Relaxed structures from a DFT study of interstitial Cr in Bi3SbTe6 (R-3m)

They can include metastable forms and reference structures, such as a clean host or a free molecule. Learned potentials proposed many of the starting structures, and made any amorphous part.

A periodic cell (Bi18CrSb6Te36, charge +4), relaxed in r2SCAN+rVV10 with forces of up to 0.24 eV/Å left:
61
Lattice="-4.3691 -2.5225 -10.4233 8.7383 5.045 -10.4233 0 -15.1351 0" pbc="T T T"
Sb 4.322 -7.537 -18.756
Bi 4.44 -0.068 -18.821
Te 4.324 -10.031 -17.061
Te 2.211 -6.287 -17.084
Te 1.97 1.13 -17.128
Te 4.399 -2.534 -17.048
Te 4.411 -12.584 -14.308
Te 2.252 -8.795 -14.201
Te 6.525 -8.759 -14.208
Te -0.009 -5.078 -14.231
Te 4.341 -5.061 -14.192
Te 6.611 -1.222 -14.204
Te 0.032 -12.867 -14.12
Te 1.949 -1.121 -14.124
Bi 2.324 -11.31 -12.469
Bi 0.032 -7.619 -12.471
Sb 4.368 -7.514 -12.511
Bi -2.16 -3.879 -12.454
Bi 2.127 -3.811 -12.479
Bi 6.523 -3.734 -12.472
Bi 4.429 0.09 -12.513
Bi 6.609 3.814 -12.529
Bi -2.249 -11.375 -12.444
Sb 0.006 -0.009 -12.155
Te 4.378 -10.05 -10.533
Te 6.567 1.233 -10.526
Te 0.022 -10.132 -10.425
Te -2.185 -6.305 -10.424
Te 2.18 -6.306 -10.424
Te 6.565 -6.322 -10.425
Te -4.363 -2.529 -10.426
Te 4.356 -2.501 -10.426
Te 2.185 1.259 -10.419
Te -2.22 -13.861 -10.317
Te 0.023 -2.543 -10.322
Sb 4.382 2.515 -8.676
Bi -0.103 -12.714 -8.374
Bi -2.158 -8.882 -8.38
Bi 2.238 -8.773 -8.42
Bi 6.536 -8.74 -8.384
Bi 4.339 -4.994 -8.381
Bi 6.613 -1.229 -8.385
Sb 0.005 -5.102 -8.328
Bi -2.234 -1.293 -8.318
Bi 2.081 -1.269 -8.336
Te 2.39 -11.498 -6.721
Te 0.042 -7.545 -6.672
Te 4.367 0.274 -6.72
Te -2.25 -11.389 -6.644
Te 4.37 -7.559 -6.63
Te -2.15 -3.857 -6.637
Te 2.122 -3.815 -6.644
Te -0.041 -0.029 -6.539
Cr 4.314 -12.527 -5.222
Te -0.008 -10.086 -3.8
Te 2.147 -6.331 -3.757
Te 0.047 -2.587 -3.791
Te 2.416 1.377 -3.715
Sb 0.047 -5.077 -2.095
Bi -0.063 -12.554 -2.046
Te 0.001 -7.563 -0.001

A periodic cell (Bi18CrSb6Te36, charge +4, atomic moments summing to 1.6 μB), relaxed in r2SCAN+rVV10:
61
Lattice="-4.3691 -2.5225 -10.4233 8.7383 5.045 -10.4233 0 -15.1351 0" pbc="T T T"
Bi 4.368 -0.004 -19.002
Sb 4.332 -7.505 -18.843
Te 4.378 -9.981 -17.11
Te 2.254 -6.334 -17.085
Te 2.246 1.157 -17.074
Te 4.357 -2.437 -17.006
Cr 4.377 0.008 -15.637
Te 0.054 -5.029 -14.276
Te 4.381 2.445 -14.261
Te -0.033 -12.657 -14.159
Te 2.28 -8.838 -14.188
Te 6.494 -8.805 -14.205
Te 4.355 -5.146 -14.167
Te 2.228 -1.159 -14.19
Te 6.493 -1.155 -14.207
Bi 2.156 -11.374 -12.453
Bi -2.225 -11.31 -12.455
Bi 0.048 -7.574 -12.531
Sb 4.416 -7.628 -12.471
Bi 2.188 -3.825 -12.471
Bi 6.514 -3.796 -12.477
Bi -2.112 -3.749 -12.522
Bi 6.633 3.782 -12.466
Sb -0.062 -15.065 -12.444
Bi 4.371 0.012 -12.272
Te -2.189 -6.346 -10.528
Te -2.172 -13.902 -10.437
Te -0.003 -10.091 -10.424
Te 4.391 -10.105 -10.438
Te 2.172 -6.279 -10.414
Te 6.558 -6.305 -10.428
Te 0.001 -2.525 -10.425
Te 4.367 -2.52 -10.361
Te 8.712 -2.508 -10.413
Te 6.553 1.263 -10.426
Te 2.184 -13.839 -10.329
Sb 0.07 -5.112 -8.455
Bi -2.193 -16.358 -8.358
Bi 2.221 -8.877 -8.383
Bi -2.155 -8.798 -8.382
Bi 6.595 -8.823 -8.371
Bi 6.469 -1.257 -8.375
Sb 4.281 2.431 -8.423
Bi -0.051 -12.602 -8.313
Bi 4.384 -5.112 -8.33
Bi 2.118 -1.296 -8.328
Te 2.235 -11.399 -6.664
Te -2.285 -11.344 -6.661
Te 0.036 -7.516 -6.696
Te -2.226 -3.883 -6.66
Te 2.095 -3.875 -6.676
Te -0.048 -15.155 -6.568
Te 4.401 -7.616 -6.605
Te 4.324 0.052 -6.639
Te 2.271 -13.79 -3.77
Te -0.033 -10.041 -3.831
Te 2.135 -6.26 -3.763
Te 0.04 -2.57 -3.792
Bi -0.009 -12.542 -2.101
Sb 0.086 -4.952 -2.035
Te 0.005 0 -0.066

A periodic cell (Bi18CrSb6Te36, charge +2, atomic moments summing to 3.4 μB), relaxed in r2SCAN+rVV10:
61
Lattice="-4.3691 -2.5225 -10.4233 8.7383 5.045 -10.4233 0 -15.1351 0" pbc="T T T"
Sb 4.346 -7.554 -18.777
Bi 4.419 -0.061 -18.831
Te 2.078 -13.934 -17.137
Te 4.352 -10.021 -17.073
Te 2.242 -6.31 -17.096
Te 4.381 -2.534 -17.051
Te 4.391 -12.596 -14.259
Te 2.246 -8.804 -14.197
Te 6.508 -8.776 -14.198
Te 0.006 -5.061 -14.223
Te 4.347 -5.091 -14.179
Te 6.606 -1.221 -14.199
Te -0.005 -12.702 -14.126
Te 2.105 -1.218 -14.128
Bi 2.259 -11.337 -12.462
Bi 0.03 -7.593 -12.483
Sb 4.372 -7.537 -12.491
Bi 6.548 -3.745 -12.486
Bi 4.419 0.061 -12.463
Bi 6.588 3.804 -12.507
Bi -2.227 -11.35 -12.429
Bi -2.155 -3.858 -12.442
Bi 2.164 -3.82 -12.432
Sb 0.009 0.005 -12.264
Te 4.38 -10.074 -10.455
Te 6.572 1.265 -10.454
Te -2.2 -13.877 -10.395
Te 0.012 -10.111 -10.424
Te -2.183 -6.307 -10.422
Te 2.185 -6.305 -10.425
Te 6.554 -6.304 -10.425
Te -0.008 -2.537 -10.394
Te 4.359 -2.501 -10.427
Te 2.185 1.261 -10.424
Sb 4.362 2.519 -8.579
Bi -0.05 -12.673 -8.387
Bi -2.178 -8.867 -8.366
Bi 2.207 -8.789 -8.424
Bi 6.524 -8.753 -8.409
Sb -0.002 -5.074 -8.35
Bi 4.34 -5.019 -8.367
Bi 2.111 -1.275 -8.387
Bi 6.6 -1.262 -8.425
Bi -2.215 -1.281 -8.343
Te 2.263 -11.39 -6.723
Te 0.025 -7.522 -6.671
Te 4.375 0.09 -6.724
Te -2.234 -11.39 -6.649
Te 4.363 -7.55 -6.628
Te -2.137 -3.836 -6.649
Te 2.126 -3.808 -6.65
Te -0.021 -0.015 -6.589
Cr 4.364 -12.613 -5.218
Te -0.01 -10.078 -3.801
Te 2.129 -6.301 -3.754
Te 0.021 -2.591 -3.775
Te 2.291 1.323 -3.71
Sb 0.025 -5.058 -2.065
Bi -0.049 -12.55 -2.019
Te 0.001 -7.567 -0.002
Te 0.001 0.001 -0.002

A periodic cell (Bi18CrSb6Te36, atomic moments summing to 3.5 μB), relaxed in r2SCAN+rVV10 with forces of up to 0.11 eV/Å left:
61
Lattice="-4.3691 -2.5225 -10.4233 8.7383 5.045 -10.4233 0 -15.1351 0" pbc="T T T"
Sb 4.363 -7.577 -18.817
Bi 4.402 -0.048 -18.842
Te 2.242 -13.838 -17.062
Te 4.371 -10.018 -17.104
Te 2.249 -6.331 -17.12
Te 4.373 -2.527 -17.043
Te -0.005 -12.696 -14.18
Te 2.256 -8.814 -14.17
Te 6.503 -8.785 -14.175
Te 0.003 -5.081 -14.235
Te 4.361 -5.1 -14.191
Te 2.11 -1.222 -14.183
Te 6.601 -1.205 -14.168
Te 4.402 2.542 -14.232
Bi 2.238 -11.35 -12.454
Bi -2.217 -11.321 -12.478
Bi 0.001 -7.597 -12.493
Bi -2.151 -3.804 -12.476
Bi 2.196 -3.827 -12.483
Bi 6.53 -3.767 -12.494
Bi 4.395 0.049 -12.453
Bi 6.584 3.802 -12.462
Sb 4.389 -7.612 -12.4
Sb 0.052 0.03 -12.341
Te 4.374 -10.071 -10.45
Te 6.573 1.256 -10.452
Te -2.18 -13.869 -10.415
Te 2.161 -13.885 -10.437
Te 0.003 -10.107 -10.425
Te -2.18 -6.304 -10.43
Te 2.185 -6.308 -10.434
Te 6.558 -6.302 -10.432
Te -4.36 -2.517 -10.429
Te 0.007 -2.524 -10.417
Te 4.357 -2.51 -10.426
Bi -0.042 -12.644 -8.385
Bi -2.197 -8.835 -8.396
Bi 2.185 -8.781 -8.423
Bi 6.53 -8.773 -8.419
Bi 4.358 -5.05 -8.396
Sb -0.01 -5.047 -8.395
Bi -2.187 -1.264 -8.39
Bi 2.136 -1.281 -8.387
Bi 6.597 -1.283 -8.423
Sb 4.355 2.514 -8.163
Te -2.248 -11.378 -6.671
Te 0.009 -7.5 -6.698
Te -2.123 -3.823 -6.685
Te 2.127 -3.823 -6.673
Te 2.101 -11.286 -6.592
Te 4.365 -7.561 -6.622
Te 4.384 -0.104 -6.594
Te -0.015 -0.009 -6.608
Cr 4.355 2.515 -5.382
Te -0.027 -10.069 -3.812
Te 2.132 -6.29 -3.765
Te 0.01 -2.589 -3.751
Te 2.235 1.287 -3.79
Bi 0.002 -12.573 -2.052
Sb -0.027 -5.006 -1.977
Te -0.003 -7.566 -0.011

A periodic cell (Bi18CrSb6Te36, charge -2, atomic moments summing to 2.3 μB), relaxed in r2SCAN+rVV10 with forces of up to 0.13 eV/Å left:
61
Lattice="-4.3691 -2.5225 -10.4233 8.7383 5.045 -10.4233 0 -15.1351 0" pbc="T T T"
Sb 4.362 -7.587 -18.81
Bi 4.359 -0.032 -18.823
Te 4.36 -10.023 -17.091
Te 2.232 -6.321 -17.061
Te 2.235 -13.841 -16.977
Te 4.371 -2.531 -17.001
Te 0.022 -12.702 -14.252
Te 0.022 -5.069 -14.254
Te 2.12 -1.197 -14.252
Te 4.401 2.542 -14.255
Te 2.259 -8.801 -14.194
Te 6.505 -8.778 -14.186
Te 4.369 -5.082 -14.206
Te 6.616 -1.208 -14.194
Bi 2.234 -11.352 -12.477
Bi -2.207 -11.319 -12.468
Bi 6.575 -11.338 -12.455
Bi 0.005 -7.575 -12.494
Bi -2.151 -3.776 -12.492
Bi 2.204 -3.821 -12.468
Bi 6.551 -3.774 -12.492
Bi 4.393 0.044 -12.477
Sb 4.402 -7.587 -12.41
Sb 0.072 0.043 -12.408
Te 4.368 -10.067 -10.457
Te 2.132 1.232 -10.47
Te 6.573 1.251 -10.459
Te -2.197 -13.858 -10.395
Te -4.353 -10.088 -10.434
Te 0.007 -10.101 -10.415
Te -2.181 -6.291 -10.428
Te 2.195 -6.294 -10.434
Te 6.569 -6.309 -10.431
Te 0.009 -2.54 -10.398
Te 4.364 -2.511 -10.414
Bi -0.042 -12.646 -8.384
Bi -2.191 -8.821 -8.36
Bi 2.187 -8.756 -8.412
Bi 6.524 -8.82 -8.402
Bi 4.375 -5.055 -8.359
Sb -0.02 -5.04 -8.388
Bi -2.192 -1.267 -8.396
Bi 2.133 -1.282 -8.385
Bi 6.618 -1.295 -8.413
Sb 4.269 2.465 -8.18
Te -2.132 -3.828 -6.671
Te -2.254 -11.366 -6.644
Te 2.101 -11.308 -6.563
Te 4.367 -7.564 -6.582
Te 0.008 -7.518 -6.642
Te 2.138 -3.838 -6.645
Te 4.364 -0.094 -6.567
Te -0.025 -0.015 -6.594
Cr 4.339 2.503 -5.392
Te 2.199 1.27 -3.907
Te -0.011 -10.057 -3.833
Te 2.15 -6.291 -3.787
Te 0.017 -2.588 -3.763
Bi 0.024 -12.586 -2.07
Sb 0 -5.005 -1.987
Te 0.004 0.002 -0.005

A periodic cell (Bi18CrSb6Te36, charge -4, atomic moments summing to 2 μB), relaxed in r2SCAN+rVV10 with forces of up to 0.14 eV/Å left:
61
Lattice="-4.3691 -2.5225 -10.4233 8.7383 5.045 -10.4233 0 -15.1351 0" pbc="T T T"
Te 4.368 -5.051 -20.82
Sb 4.402 -7.562 -18.804
Bi 4.293 -0.045 -18.817
Te 4.359 -10.048 -17.088
Te 2.244 -6.295 -17.107
Te 2.075 1.194 -17.109
Te 4.376 -2.569 -17.032
Te 0.04 -12.591 -14.26
Te 4.415 -12.579 -14.35
Te 2.254 -8.678 -14.288
Te 2.134 -1.258 -14.271
Te 6.71 -1.241 -14.265
Te 6.476 -8.779 -14.243
Te 0.008 -5.102 -14.232
Te 4.392 -5.058 -14.231
Bi 2.248 -11.304 -12.559
Bi 4.436 0.017 -12.594
Bi -2.163 -11.303 -12.525
Bi 6.561 -11.329 -12.527
Bi 2.199 -3.816 -12.517
Sb 0.098 0.037 -12.475
Bi 0.013 -7.651 -12.43
Sb 4.392 -7.605 -12.448
Bi -2.115 -3.86 -12.397
Bi 6.494 -3.746 -12.428
Te 2.244 1.291 -10.741
Te -2.178 -13.883 -10.497
Te 4.389 -10.029 -10.498
Te 6.539 1.263 -10.503
Te 0.059 -10.169 -10.414
Te -2.177 -6.335 -10.414
Te 2.19 -6.336 -10.4
Te 6.528 -6.285 -10.433
Te -4.356 -2.527 -10.398
Te 0.019 -2.488 -10.444
Te 4.336 -2.444 -10.432
Bi 6.565 -1.263 -8.461
Bi -2.189 -16.374 -8.385
Bi 0.294 -12.866 -8.38
Bi 2.19 -8.89 -8.388
Bi 6.481 -8.888 -8.387
Sb 0.027 -5.01 -8.418
Bi 4.329 -5.014 -8.368
Bi -2.155 -8.904 -8.338
Sb 3.884 -12.647 -8.202
Bi 2.098 -0.964 -8.233
Te -2.137 -11.485 -6.72
Te 0.039 -7.557 -6.672
Te -2.144 -3.817 -6.717
Te 2.088 -3.792 -6.661
Te 4.355 -7.54 -6.611
Cr 2.118 -13.778 -6.42
Te 4.425 -0.212 -6.362
Te 2.214 -11.094 -6.159
Te -0.196 -0.204 -6.175
Te -0.03 -10.038 -3.809
Te 2.166 -6.252 -3.813
Te 0.015 -2.616 -3.773
Te 2.218 1.277 -3.694
Bi -0.002 -12.498 -1.975
Sb -0.017 -5.012 -1.982

A periodic cell (Bi18CrSb6Te36, charge -3, atomic moments summing to 2.9 μB), relaxed in r2SCAN+rVV10 with forces of up to 0.15 eV/Å left:
61
Lattice="-4.3691 -2.5225 -10.4233 8.7383 5.045 -10.4233 0 -15.1351 0" pbc="T T T"
Sb 4.335 -7.591 -18.812
Bi 4.345 -0.019 -18.771
Te 4.353 -10.008 -17.066
Te 2.214 -6.32 -17.039
Te 4.348 -2.545 -16.956
Te 2.313 1.336 -16.84
Te 0.036 -12.683 -14.272
Te 4.429 -12.576 -14.275
Te 0.027 -5.056 -14.309
Te 2.137 -1.192 -14.273
Te 2.254 -8.797 -14.219
Te 6.503 -8.774 -14.2
Te 4.367 -5.084 -14.233
Te 6.616 -1.219 -14.218
Bi -2.208 -11.334 -12.479
Bi 2.245 -11.336 -12.485
Bi -0.012 -7.56 -12.51
Bi -2.161 -3.752 -12.514
Bi 2.189 -3.813 -12.482
Bi 6.555 -3.798 -12.507
Bi 4.41 0.046 -12.487
Bi 6.591 3.803 -12.453
Sb 0.092 -15.078 -12.397
Sb 4.407 -7.581 -12.42
Te 2.128 1.229 -10.477
Te 6.574 1.256 -10.45
Te -2.201 -13.863 -10.394
Te -0.001 -10.094 -10.425
Te 4.376 -10.07 -10.448
Te -2.191 -6.282 -10.432
Te 2.19 -6.297 -10.437
Te 6.571 -6.326 -10.433
Te -4.356 -2.516 -10.4
Te 0.002 -2.542 -10.398
Te 4.362 -2.52 -10.423
Bi -0.061 -12.656 -8.368
Bi -2.207 -8.81 -8.355
Bi 2.182 -8.774 -8.415
Sb -0.034 -5.064 -8.391
Bi 4.374 -5.074 -8.354
Bi -2.205 -1.274 -8.39
Bi 2.112 -1.293 -8.368
Bi 6.602 -1.29 -8.416
Bi 6.528 -8.841 -8.348
Sb 4.225 -12.693 -8.221
Te -2.261 -11.368 -6.629
Te 2.108 -11.331 -6.56
Te -0.001 -7.533 -6.618
Te -2.12 -3.84 -6.645
Te 2.134 -3.84 -6.628
Te 4.348 -0.067 -6.57
Te -0.03 -0.017 -6.553
Te 4.338 -7.579 -6.537
Cr 4.411 -12.584 -5.424
Te 2.23 1.287 -3.957
Te 0.005 -10.064 -3.889
Te 2.147 -6.293 -3.813
Te 0.024 -2.595 -3.782
Bi 0.04 -12.608 -2.089
Sb 0.009 -5.006 -1.999
Te 0.011 -7.569 -0.013

A periodic cell (Bi18CrSb6Te36, charge -1, atomic moments summing to 3 μB), relaxed in r2SCAN+rVV10 with forces of up to 0.15 eV/Å left:
61
Lattice="-4.3691 -2.5225 -10.4233 8.7383 5.045 -10.4233 0 -15.1351 0" pbc="T T T"
Sb 4.364 -7.592 -18.83
Bi 4.369 -0.03 -18.799
Te 4.378 -10.011 -17.106
Te 2.24 -6.335 -17.104
Te 4.363 -2.524 -17.01
Te 2.323 1.342 -16.966
Te 0.009 -5.074 -14.255
Te 0.004 -12.692 -14.199
Te 4.406 -12.589 -14.243
Te 2.254 -8.815 -14.18
Te 6.49 -8.779 -14.175
Te 4.364 -5.107 -14.179
Te 2.123 -1.212 -14.203
Te 6.598 -1.2 -14.182
Bi -2.201 -11.326 -12.48
Bi 2.243 -11.347 -12.47
Bi 6.58 -11.333 -12.451
Bi 0.001 -7.585 -12.492
Bi -2.149 -3.781 -12.511
Bi 2.201 -3.811 -12.486
Bi 6.542 -3.769 -12.496
Bi 4.401 0.052 -12.469
Sb 4.401 -7.614 -12.378
Sb 0.08 0.044 -12.333
Te -2.192 -13.87 -10.417
Te 2.14 -13.897 -10.447
Te -4.355 -10.089 -10.436
Te 0.004 -10.106 -10.418
Te 4.375 -10.088 -10.432
Te -2.182 -6.293 -10.431
Te 2.189 -6.295 -10.436
Te 6.566 -6.308 -10.434
Te -4.358 -2.517 -10.424
Te 0.003 -2.535 -10.418
Te 4.357 -2.511 -10.421
Te 6.556 1.267 -10.433
Bi -0.057 -12.652 -8.373
Bi -2.2 -8.822 -8.375
Bi 2.183 -8.769 -8.422
Bi 6.528 -8.809 -8.376
Bi 4.367 -5.06 -8.378
Sb -0.024 -5.039 -8.404
Bi -2.19 -1.267 -8.406
Bi 2.122 -1.29 -8.375
Bi 6.604 -1.295 -8.424
Sb 4.258 -12.674 -8.233
Te -2.243 -11.371 -6.663
Te 0.007 -7.51 -6.677
Te -2.116 -3.82 -6.684
Te 2.138 -3.825 -6.665
Te 2.092 -11.275 -6.616
Te 4.364 -7.566 -6.585
Te 4.39 -0.121 -6.618
Te -0.023 -0.014 -6.583
Cr 4.379 2.526 -5.424
Te 2.194 1.265 -3.884
Te -0.014 -10.069 -3.833
Te 2.126 -6.285 -3.752
Te 0.007 -2.599 -3.751
Bi 0.022 -12.584 -2.087
Sb -0.023 -4.993 -1.959

A periodic cell (Bi18CrSb6Te36, charge +1, atomic moments summing to 4.1 μB), relaxed in r2SCAN+rVV10:
61
Lattice="-4.3691 -2.5225 -10.4233 8.7383 5.045 -10.4233 0 -15.1351 0" pbc="T T T"
Sb 4.35 -7.571 -18.795
Bi 4.401 -0.049 -18.829
Te 2.131 -13.902 -17.143
Te 4.358 -10.024 -17.082
Te 2.246 -6.325 -17.096
Te 4.373 -2.535 -17.039
Te 4.386 -12.6 -14.252
Te 2.244 -8.802 -14.19
Te 6.505 -8.783 -14.187
Te 0.01 -5.053 -14.232
Te 4.359 -5.107 -14.177
Te 6.604 -1.223 -14.192
Te -0.011 -12.69 -14.14
Te 2.113 -1.236 -14.142
Bi 2.245 -11.339 -12.46
Bi 6.575 -11.338 -12.491
Bi 0.022 -7.574 -12.482
Sb 4.384 -7.55 -12.475
Bi 6.56 -3.76 -12.483
Bi 4.409 0.047 -12.462
Bi -2.222 -11.338 -12.434
Bi -2.157 -3.837 -12.441
Bi 2.18 -3.824 -12.436
Sb -0.005 -0.004 -12.318
Te -2.194 -13.873 -10.404
Te 0.008 -10.103 -10.424
Te 4.373 -10.077 -10.444
Te -2.178 -6.318 -10.424
Te 2.185 -6.306 -10.425
Te 6.548 -6.294 -10.425
Te -0.003 -2.534 -10.404
Te 4.362 -2.508 -10.426
Te 2.185 1.262 -10.425
Te 6.564 1.261 -10.445
Sb 4.376 2.527 -8.531
Bi -0.039 -12.659 -8.388
Bi -2.189 -8.851 -8.366
Bi 2.191 -8.787 -8.413
Bi 6.528 -8.775 -8.407
Sb -0.013 -5.061 -8.374
Bi 4.349 -5.037 -8.368
Bi -2.204 -1.273 -8.358
Bi 2.126 -1.272 -8.39
Bi 6.592 -1.275 -8.415
Te -2.234 -11.388 -6.657
Te 2.256 -11.376 -6.708
Te 0.013 -7.504 -6.672
Te -2.134 -3.828 -6.662
Te 2.128 -3.809 -6.661
Te 4.381 0.077 -6.71
Te 4.36 -7.558 -6.617
Te -0.015 -0.01 -6.597
Cr 4.369 2.523 -5.214
Te -0.003 -10.077 -3.811
Te 2.124 -6.287 -3.752
Te 0.013 -2.587 -3.767
Te 2.239 1.289 -3.705
Sb 0.021 -5.04 -2.053
Bi -0.03 -12.563 -2.019
Te 0.001 -7.567 -0.001
Te 0.001 0.001 -0.001

A periodic cell (Bi18CrSb6Te36, charge +3, atomic moments summing to 2.7 μB), relaxed in r2SCAN+rVV10:
61
Lattice="-4.3691 -2.5225 -10.4233 8.7383 5.045 -10.4233 0 -15.1351 0" pbc="T T T"
Sb 4.329 -7.536 -18.77
Bi 4.443 -0.054 -18.824
Te 2.068 -13.939 -17.16
Te 4.338 -10.015 -17.059
Te 2.227 -6.288 -17.096
Te 4.392 -2.531 -17.056
Te 4.42 2.553 -14.284
Te 2.252 -8.796 -14.197
Te 6.509 -8.76 -14.213
Te -0.002 -5.07 -14.218
Te 4.333 -5.07 -14.18
Te 6.616 -1.219 -14.196
Te 0.004 -12.768 -14.126
Te 2.049 -1.181 -14.128
Bi 2.31 -11.328 -12.464
Bi 0.029 -7.612 -12.468
Sb 4.362 -7.516 -12.503
Bi 6.528 -3.738 -12.468
Bi 4.448 0.096 -12.467
Bi 6.609 3.815 -12.526
Bi -2.246 -11.371 -12.44
Bi -2.171 -3.875 -12.449
Bi 2.137 -3.824 -12.442
Sb 0.004 -15.13 -12.22
Te 4.381 -10.065 -10.497
Te 6.582 1.257 -10.496
Te -2.21 -13.87 -10.353
Te 0.023 -10.129 -10.425
Te -2.179 -6.314 -10.423
Te 2.185 -6.306 -10.424
Te 6.549 -6.299 -10.425
Te -0.008 -2.546 -10.353
Te 4.349 -2.484 -10.425
Te 2.185 1.262 -10.424
Sb 4.367 2.518 -8.626
Bi -0.081 -12.71 -8.384
Bi -2.159 -8.875 -8.38
Bi 2.234 -8.781 -8.414
Bi 6.542 -8.737 -8.393
Bi 4.342 -4.999 -8.382
Bi 2.065 -1.281 -8.38
Bi 6.616 -1.24 -8.412
Sb 0.007 -5.094 -8.345
Bi -2.236 -1.293 -8.324
Te -2.246 -11.393 -6.652
Te 2.32 -11.428 -6.725
Te 0.038 -7.541 -6.672
Te 2.119 -3.816 -6.652
Te 4.367 0.156 -6.72
Te 4.372 -7.54 -6.63
Te -2.138 -3.851 -6.635
Te -0.049 -0.031 -6.565
Cr 4.363 -12.605 -5.214
Te -0.022 -10.079 -3.795
Te 2.144 -6.325 -3.754
Te 0.036 -2.598 -3.789
Te 2.302 1.326 -3.686
Sb 0.042 -5.077 -2.078
Bi -0.071 -12.558 -2.031
Te 0.001 -7.568 -0.001
Te 0.001 0.001 -0.001

A periodic cell (Bi18CrSb6Te36, charge +3, atomic moments summing to 2.7 μB), relaxed in r2SCAN+rVV10:
61
Lattice="-4.3691 -2.5225 -10.4233 8.7383 5.045 -10.4233 0 -15.1351 0" pbc="T T T"
Bi 4.392 0.02 -18.858
Sb 4.232 -7.615 -18.843
Te 4.35 -10.035 -17.084
Te 2.196 -6.373 -17.072
Te 4.422 -2.577 -17.063
Te 2.158 1.166 -17.097
Cr 6.535 -3.808 -15.645
Te 0.024 -5.012 -14.281
Te 4.392 2.468 -14.26
Te -0.017 -12.686 -14.203
Te 2.288 -8.812 -14.2
Te 6.48 -8.838 -14.161
Te 4.447 -5.075 -14.167
Te 6.597 -1.362 -14.177
Te 2.09 -1.237 -14.172
Sb -0.037 -15.083 -12.461
Bi 2.234 -11.411 -12.529
Bi -2.135 -11.287 -12.459
Bi 0.058 -7.529 -12.532
Bi 2.142 -3.757 -12.479
Bi -2.183 -3.738 -12.541
Bi 4.33 -0.03 -12.487
Bi 6.569 3.716 -12.474
Sb 4.376 -7.682 -12.418
Bi 6.55 -3.798 -12.264
Te 0.017 -10.11 -10.503
Te 4.359 -10.083 -10.45
Te -2.205 -6.293 -10.536
Te -2.204 -13.857 -10.446
Te 2.18 -6.317 -10.437
Te 0.001 -2.551 -10.418
Te 4.349 -2.522 -10.372
Te 8.73 -2.534 -10.433
Te 2.181 1.246 -10.439
Te 6.562 1.218 -10.431
Te 8.73 5.035 -10.431
Te 6.562 -6.345 -10.34
Bi -2.199 -8.832 -8.6
Bi -2.212 -16.347 -8.393
Bi 0.038 -12.614 -8.413
Bi 2.221 -8.87 -8.385
Sb -0.019 -4.954 -8.441
Bi 6.502 -1.342 -8.397
Sb 4.393 2.453 -8.402
Bi 6.537 -8.893 -8.326
Bi 4.301 -5.101 -8.349
Bi 2.124 -1.223 -8.338
Te 2.264 -11.4 -6.705
Te -2.24 -11.28 -6.705
Te -0.09 -7.57 -6.703
Te -2.124 -3.794 -6.715
Te 2.071 -3.828 -6.671
Te 4.374 0.055 -6.665
Te -0.032 -15.101 -6.611
Te 4.335 -7.613 -6.587
Te 2.199 -13.8 -3.776
Te -0.065 -10.052 -3.816
Te 2.166 -6.264 -3.798
Te 0.006 -2.599 -3.782
Bi -0.04 -12.628 -2.048
Sb 0.127 -5.016 -2.02

A periodic cell (Bi18CrSb6Te36, charge +2, atomic moments summing to 3.4 μB), relaxed in r2SCAN+rVV10:
61
Lattice="-4.3691 -2.5225 -10.4233 8.7383 5.045 -10.4233 0 -15.1351 0" pbc="T T T"
Bi 4.368 -0.008 -18.988
Sb 4.339 -7.527 -18.809
Te 4.374 -10 -17.113
Te 2.251 -6.327 -17.083
Te 4.371 -2.499 -17.078
Te 2.186 1.21 -17.125
Cr 4.366 -0.002 -15.645
Te 0.031 -5.034 -14.262
Te -0.021 -12.667 -14.154
Te 2.258 -8.832 -14.185
Te 6.491 -8.805 -14.198
Te 4.366 -5.133 -14.166
Te 2.209 -1.19 -14.18
Te 6.552 -1.209 -14.152
Te 4.367 2.498 -14.199
Bi -2.212 -11.309 -12.48
Bi 0.028 -7.568 -12.522
Sb 4.403 -7.606 -12.469
Bi -2.13 -3.76 -12.505
Bi 2.205 -3.824 -12.466
Bi 6.547 -3.812 -12.451
Bi 6.603 3.79 -12.464
Sb -0.059 -15.068 -12.41
Bi 2.165 -11.348 -12.428
Bi 4.368 0.008 -12.289
Te -2.163 -6.32 -10.485
Te -2.166 -13.888 -10.442
Te 2.162 -13.862 -10.369
Te 0 -10.089 -10.426
Te 4.383 -10.106 -10.426
Te 2.166 -6.29 -10.411
Te 6.554 -6.305 -10.426
Te 0.001 -2.522 -10.428
Te 4.364 -2.544 -10.394
Te 8.724 -2.502 -10.429
Te 6.552 1.262 -10.428
Bi -2.204 -16.355 -8.388
Bi 2.214 -8.867 -8.373
Bi -2.163 -8.833 -8.427
Bi 6.562 -8.799 -8.406
Sb 0.056 -5.114 -8.446
Bi 6.506 -1.265 -8.392
Sb 4.312 2.466 -8.411
Bi -0.026 -12.611 -8.327
Bi 4.371 -5.091 -8.34
Bi 2.132 -1.283 -8.349
Te 2.25 -11.391 -6.651
Te -2.254 -11.347 -6.664
Te 0.021 -7.513 -6.699
Te -2.211 -3.854 -6.674
Te 2.109 -3.848 -6.669
Te 4.355 0.055 -6.653
Te -0.029 -15.147 -6.589
Te 4.387 -7.593 -6.605
Te 2.258 -13.81 -3.764
Te -0.012 -10.061 -3.826
Te 2.119 -6.263 -3.778
Te 0.015 -2.577 -3.777
Bi -0.002 -12.564 -2.088
Sb 0.055 -4.988 -2.02
Te 0.008 -15.11 -0.036
